Simulation summary

[ωB97X-D3(BJ)] ligand-exchange pathway from AlHCl2 + SiH4 to AlH2Cl + SiH3Cl in the gas phase: reaction entropy ΔS_r (298 K, 1 bar) = 10.8 J/(mol K), vibrational zero-point term in Δ_rH = -1.0 kJ/mol
[ωB97X-D3(BJ)] gas-phase reaction MoH2Cp2 + Si(OCH3)(OSiH3)3 → MoH2(CH3O)Cp + Si(OSiH3)3(cyclo[CHCHCHCHCH]), second reactant: a molecular model of a methoxy group; surface modeled: silica: reaction entropy ΔS_r (298 K, 1 bar) = 12.1 J/(mol K), vibrational zero-point term in Δ_rH = -6.6 kJ/mol
[ωB97X-D3(BJ)] gas-phase protolysis Ni(tmeda)Cl2 + (CH3)2NNH2 → Ni(CH3N(CH3)NH)(tmeda)Cl + HCl, tmeda: tetramethylethylenediamine (remark: a ground state's spin is unsure): reaction entropy ΔS_r (298 K, 1 bar) = -30.3 J/(mol K), vibrational zero-point term in Δ_rH = -17.1 kJ/mol
[ωB97X-D3(BJ)] the gas-phase abstraction Sc(Me-amd)3 + OH → Sc(CH3NC(CH2)NCH3)(Me-amd)2 + H2O, Me-amd: N,N'-dimethylacetamidinate: reaction entropy ΔS_r (298 K, 1 bar) = 24.1 J/(mol K), vibrational zero-point term in Δ_rH = -4.6 kJ/mol
[ωB97X-D3(BJ)] ligand-exchange pathway from In(C2H5)2F + Zn(C2H5)2 to In(C2H5)3 + Zn(C2H5)F in the gas phase: reaction entropy ΔS_r (298 K, 1 bar) = -12.0 J/(mol K), vibrational zero-point term in Δ_rH = -1.1 kJ/mol
[ωB97X-D3(BJ)] Al(C2H5)2(CH3O) + CH3OH → Al(C2H5)(CH3O)2 + C2H6 (gas-phase protonolysis): reaction entropy ΔS_r (298 K, 1 bar) = -14.9 J/(mol K), vibrational zero-point term in Δ_rH = 3.2 kJ/mol
[ωB97X-D3(BJ)] the gas-phase oxidative addition CuCp + CH4 → CuH(CH3)Cp (remark: a species has a lower, rearranged form; a species is a high-lying triplet, not what would really form): reaction entropy ΔS_r (298 K, 1 bar) = -81.6 J/(mol K), vibrational zero-point term in Δ_rH = -14.6 kJ/mol
[ωB97X-D3(BJ)] the gas-phase ligand exchange WO(CH3)2F2 + Al(CH3)3 → WO(CH3)3F + Al(CH3)2F: reaction entropy ΔS_r (298 K, 1 bar) = 19.2 J/(mol K), vibrational zero-point term in Δ_rH = 1.2 kJ/mol